Calculated properties

- paired Al_Hf and V_O at the 180° DW on (010) in o-Hf₀.₅Zr₀.₅O₂ (Pca2_1), with the tetragonal pattern reversed and the polar layers in register, which is locally Pbca, cations ordered in planes that alternate along c, charge +1, defect at (0, 0, 0) and (0.25, -0.25, 0.25) of the non-polar parent's cell, 3-fold O site, one defect per 53 Å² of wall, wall moving with oxygen crossing the cation plane: LDA on r2SCAN+rVV10 geometries (remark: not checked against measurements; a lower path may be missing; uncorrected for its images' field, which can attract the wall) barrier for the wall to step through the defect (easier direction) 0.819 eV, barrier for the wall to step through the defect (harder direction) 0.973 eV, highest overall climb for the wall to pass the defect (easier direction) 1.015 eV, highest overall climb for the wall to pass the defect (harder direction) 1.016 eV
- rutile TiO₂, (111) film strained 50% of the way to the lattice of RhO2, space group C2/m, the ideal rutile cell's axes a ≤ b: r2SCAN+rVV10 (remark: not checked against measurements; its symmetry isn't settled) lattice constant a 4.558 Å, lattice constant b 4.558 Å, lattice constant c 2.965 Å, volume per formula unit 30.79 Å³, largest deviation of a cell angle from 90° 0.7 degrees
- α-cristobalite SiO2(101) with 4.9 single silanols per nm², etch step (*O)3Si(CF3) + HF(g) → (*O)3SiF + CHF3(g) (HF replacing CF3), 1.63 nm² cell: RPBE//r2SCAN+rVV10 (remark: r2SCAN+rVV10 missed its lab check on barriers) activation barrier (from the adsorbed state) 2.45 eV, transition-state energy (relative to the separated reactants) 2.04 eV, reverse barrier (from the adsorbed products) 3.94 eV
- the gas-phase dissociative ionization e⁻ + IrF2(NH2) → IrF2 + NH2⁺ + 2 e⁻: PBE0-D3(BJ)//ωB97X-D3(BJ) (remark: not checked against measurements) thermochemical threshold energy at 0 K 13.73 eV